crystal & space group & case & functional & remark & result \\
\hline
Cu₂Sb₂Te₅ & P-3m1, #164 & - & r2SCAN+rVV10 & doubtful & density of states within about 0.2 eV of the Fermi energy 0.625 states/eV per atom \\
VWO₅ & Amm2, #38 & - & DFT (LDA) & - & density of states within about 0.2 eV of the Fermi energy 0.407 states/eV per atom; spin polarisation near the Fermi level 62.57 %; highest spin moment of any atom 0.529 μ_B \\
SnSeTe & R3m, #160 & - & DFT (LDA) & - & density of states within about 0.2 eV of the Fermi energy 0.587 states/eV per atom; average Fermi velocity 6.890 10⁵ m/s \\
Ag₄Rh₂HgSi & R3m, #160 & - & optB88-vdW & - & density of states within about 0.2 eV of the Fermi energy 0.528 states/eV per atom \\
CdSnO2 & P4/mmm & - & LAK & - & density of states within about 0.2 eV of the Fermi energy 0.092 states/eV per atom \\
WP2 & Cmc21 & +1.2% shear strain between [010] and [001] & DFT-PBE & - & density of states within about 0.2 eV of the Fermi energy 0.181 states/eV per atom \\
hexagonal WC & - & pressurized to 12 GPa & DFT (r2SCAN) & - & density of states within about 0.2 eV of the Fermi energy 0.131 states/eV per atom; free-carrier plasma energy averaged over all directions 3.355 eV; basal-plane Drude plasma energy ħω_p 3.376 eV; bare c-axis plasma frequency ωp,c 3.314 eV; orientation-averaged ρλ product 25.61 10⁻¹⁶ Ω m²; basal-plane resistivity scaling figure of merit (ρ0λ) 24.43 10⁻¹⁶ Ω m² \\
Mg₂Cd & Cmcm, #63 & uniaxial [010] strain of +2.4% & DFT (LDA) & - & density of states within about 0.2 eV of the Fermi energy 0.305 states/eV per atom; energy difference ΔE with respect to the unstrained lattice 3.451 meV atom⁻¹; tension-positive uniaxial stress 2.104 GPa \\
L10 MnGa & P4/mmm & - & DFT-PBE & - & density of states within about 0.2 eV of the Fermi energy 0.471 states/eV per atom; average Fermi velocity 5.241 10⁵ m/s; spin polarisation near the Fermi level -27.84 %; highest spin moment of any atom 2.467 μ_B \\
TiNbN₂ & P4/mmm, #123 & uniaxial [110] strain of +1% & DFT (r2SCAN) & - & density of states within about 0.2 eV of the Fermi energy 0.446 states/eV per atom; average Fermi velocity 8.163 10⁵ m/s \\
CrPtPdNi & Cmmm, #65 & - & AM05 & - & density of states within about 0.2 eV of the Fermi energy 1.267 states/eV per atom; spin polarisation near the Fermi level 44.36 %; highest spin moment of any atom 2.415 μ_B \\
MnP-type NiSi & Pnma & +2.4% biaxial strain in the (100) plane, other dimensions held & DFT-PBE & - & density of states within about 0.2 eV of the Fermi energy 0.310 states/eV per atom; energy difference ΔE with respect to the unstrained lattice 14.96 meV atom⁻¹; average of the two in-plane principal stresses (tension taken as positive) 7.896 GPa \\